Calculated properties

- rock salt PbSe(110) surface, 13.2 Å film: RPBE ionization potential (IP) 4.59 eV